First-principles data

Calculations on the etch step (*O)SiF3 + HF(g) → *OH + SiF4(g) (HF breaking the last Si-O back bond; once the site has reacted with 2 HF) on amorphous SiO2 with 1.4 free OH per nm² (at the Si that starts bonded to F at 1.56, F at 1.57, F at 1.58 and O at 1.59 Å, whose 1.59 Å bond breaks, 1.45 nm² cell) with RPBE//r²SCAN+rVV10 (remark: r2SCAN+rVV10 missed its lab check on barriers; one patch of a glass that a learned potential made; one site of one small amorphous model; the surface is metastable, as it has a lower form) yield an activation barrier (from the adsorbed state) of 1.08 eV, a transition-state energy (relative to the separated reactants) of 1.12 eV, a reverse barrier (from the adsorbed products) of 1.04 eV and an overall barrier (largest rise from any state to a later one, desorption included) of 1.12 eV.

With r²SCAN + Boltzmann transport with a constant relaxation time, we obtain for EuGe2-type BaSi2 (after r2SCAN structural relaxation) (remark: this method missed its lab check on Hall coefficients for a constant mean free path) an ordinary weak-field Hall coefficient at 295 K (negative if electron-like) (field along a) of -5.53 ×10⁻¹⁰ m³/C, an ordinary weak-field Hall coefficient at 295 K (negative if electron-like) (field along c) of -7.37 ×10⁻¹⁰ m³/C and an ordinary weak-field Hall coefficient at 295 K (negative if electron-like) (averaged over directions) of -6.14 ×10⁻¹⁰ m³/C.

With rev-vdW-DF2//r²SCAN+rVV10, we obtain for the reaction O-H* + Ru(tmm)(CO)3 → O-Ru(CO)3(tmm·H)* (Ru(tmm)(CO)3 = tricarbonyl(trimethylenemethane)ruthenium) at a full inhibitor layer of bis(dimethylamino)dimethylsilane (bound by SiMe2(NMe2)2 + H* → SiC4H12N* + C2H7N; 1.9 per nm²) on disordered RuO2 layer on Ru(0001), with 3.8 OH per nm² (a model of ruthenium's native oxide) (1.57 nm² cell) (remark: not checked against measurements; from a constrained structure, not a true saddle; its electronic state is in doubt; one patch of a glass that a learned potential made; the true top may be higher) a transition-state energy (relative to the separated reactants) of 1.32 eV, an activation barrier (from the adsorbed state) of 1.78 eV and a shift of the transition-state energy by the inhibitor (inhibited less uninhibited surface, each at its best site) of 1.21 eV.

With DD-RSH-CAM, we obtain for a vanadium substitutional on Be in wurtzite BeO (remark: this method missed its lab check) a highest stable charge of 3 e.

With DFT-LDA, we obtain for ZrO2, tetragonal, S.G. P42/nmc (polar-phase (111) in-plane lattice, ε_∥ = +1%, this phase in its lowest-energy epitaxial orientation) (remark: not checked against measurements) a shortest edge of the pseudocubic cell of 5.048 Å, a middle edge of the pseudocubic cell of 5.050 Å and a longest edge of the pseudocubic cell of 5.150 Å.

Calculations on the reaction Mo(CO)6 → Mo(CO)5* + CO* at a full inhibitor layer of butylphosphonic acid (bound by BuPO3H2 → PC4H10O3* + ½ H2; 5.4 per nm²) on pristine W(110) (10 Pa gas pressure, 1.48 nm² cell) with transition-state theory on r²SCAN+rVV10 (remark: not checked against measurements; a structure isn't fully relaxed; an inhibitor lifts off the surface, over an unknown barrier; from a constrained structure, not a true saddle; includes a rearrangement of the surface; the final products' energy is unknown; the inhibitors move aside, over an unknown barrier; with estimated vibrations) yield a log10 of the net rate per site in s⁻¹, ignoring competing reactions (150 °C) of -60.5, a log10 of the net rate per site in s⁻¹, ignoring competing reactions (250 °C) of -49.5 and a log10 of the net rate per site in s⁻¹, ignoring competing reactions (350 °C) of -41.9.

Calculations on a substrate-free film of 9 cation planes cut parallel to (110) from a halite-type AlN crystal (Fm-3m) (clean surface) with one-shot HSE06 on r²SCAN+rVV10 orbitals and geometries (remark: not checked against measurements; the k-mesh can miss a band edge) yield an electron affinity (from the bulk band edge, mean of both faces) of 0.07 eV.

With r²SCAN, we obtain for an O atom (bonded to 2 In and 1 Ga; 3.99 Å from the defect) at an O vacancy (charge 0; the missing O was bonded to 1 In and 2 Ga; nearest metals In at 1.6 Å, Ga at 1.7 Å, Ga at 2.9 Å, In at 3.1 Å and Zn at 3.4 Å) in amorphous In-Ga-Zn oxide (In:Ga:Zn = 1:2:1) (remark: not checked against measurements; a learned potential made the glass; includes a lasting rearrangement of the glass; with the core hole its sign may differ) an initial-state O 1s binding-energy shift (relative to its element's mean in the defect-free film) of -0.53 eV and an initial-state O 1s binding-energy shift (relative to the same atom without the defect) of -0.15 eV.

Calculations on an O atom (bonded to 4 In; 2.66 Å from the defect) at an O vacancy (charge +2; the missing O was bonded to 4 In; nearest metals In at 2.3 Å, In at 2.5 Å, In at 2.5 Å, In at 2.6 Å and In at 3.1 Å) in amorphous In2O3 with LAK on r²SCAN geometries (remark: such values missed their lab check; a learned potential made the glass) yield a quadrupole coupling C_Q of ¹⁷O of -3.12 MHz.

Calculations on the solute element Cu at the (0001)-oriented free surface of Ru (space group P63/mmc) ((01-19) vicinal slab, no reconstruction, alternating A/B steps, avg. terrace width 10.5 Å, step type: B (close-packed, triangular microfacet), coverage: 1 Cu per 8.1 Å of step, configuration: step-attached adatom) with GGA-PBEsol (remark: converged only to about 0.04 eV) yield a change in the work function from the clean surface's of -0.02 eV.

With transition-state theory on RPBE//r²SCAN+rVV10, we obtain for the etch step *Hf + *OH + HBr(g) → *Hf-Br + H2O(g) (HBr turning OH into H2O; once the site has reacted with 1 HBr) on bare amorphous HfO2 (1.19 nm² cell) (remark: not checked against measurements; one patch of a glass that a learned potential made; the barrier may be largely the molecule's release from another site; the products lie above the transition state) a log10 of the rate of crossing the barrier in s⁻¹ (from the gas at 1 Torr, per free site, 25 °C) of -20.8, a log10 of the rate of crossing the barrier in s⁻¹ (from the gas at 1 Torr, per free site, 250 °C) of -10.8 and a log10 of the rate of crossing the barrier in s⁻¹ (from the gas at 1 Torr, per free site, 600 °C) of -5.3.

Calculations on a surface Al atom (bonded to 3 O, and to I of the adsorbate; 0.5 Å above the adsorbate-free surface's top heavy atom) beside reacted TiI4 (split into I3Ti (on Al and O) and I (on Al)) on bare (0001) surface of α-Al2O3 (surface coverage 0.73 nm⁻²) with r²SCAN+rVV10 (remark: other products may be lower) yield a shortest bond length Al-O of 1.75 Å, a longest bond length Al-O of 1.77 Å and a bond length Al-I (to the adsorbate) of 2.55 Å.